First-principles data

Q: What does rev-vdW-DF2 give for the band of the C-C stretch of CH bonded to two C and Ru (mixed with the bend of CH bonded to two C and Ru; C-C stretch of CH2 bonded to two C; the higher in wavenumber of 2 such; one mode per cell) at the reacting site before the step O-Ru(EtCp)* + N2H4 → O-Ru(NHNH2)* + EtCpH (earlier: Ru(EtCp)(dmpd) binds at O-H and loses dmpd as Hdmpd; dmpd = 2,4-dimethylpentadienyl) on alpha-cristobalite SiO$_2$ (101) surface carrying 4.9 × 10¹⁴ single silanols/cm² (1.6 nm² surface cell) (remark: not checked against measurements)?
A: The infrared intensity per cell for polarization perpendicular to the surface is 0.2 km/mol.